## gaseous TaCl(NMe2), name: chloro(dimethylamido)tantalum
ωB97M-V//ωB97X-D3(BJ) results
remark: not checked against measurements; a ground state's spin is unsure
anion vertical detachment energy: 1.21 eV

## gaseous FeF2(CO)4, name: tetracarbonyldifluoroiron
PBE0-D3(BJ)//ωB97X-D3(BJ) results
remark: not checked against measurements
anion vertical detachment energy (the anion is rearranged): 3.51 eV

## gaseous WI, name: tungsten monoiodide
PBE0-D3(BJ)//ωB97X-D3(BJ) results
remark: not checked against measurements; includes a large, rough spin-orbit shift; a ground state's spin is unsure; probably a little low, as the bonds to iodine come out too short
anion vertical detachment energy: 1.50 eV

## gaseous CNMe, name: methyl isocyanide
ωB97M-V//ωB97X-D3(BJ) results
remark: not checked against measurements; the ion is at best metastable
anion vertical detachment energy (the anion is in loosely held pieces): 4.37 eV